When Si on the C site paired with a N-for-C substitution in 4H-SiC (4H polytype, charge 0, spin 1/2, on the hexagonal site of C and the quasi-cubic site of C, about Cs symmetry, nucleus: Si with 2 C at 1.87 Å, 1 N at 1.91 Å and 1 Si at 2.17 Å, with the most spin) is calculated with r²SCAN on HSE06 geometries (remark: this charge is never the stable one; the isotropic part lacks core polarization), the Si-29 contact hyperfine constant is -118 MHz and the anisotropic ²⁹Si hyperfine constant b (A∥ = a + 2b) is -17.0 MHz.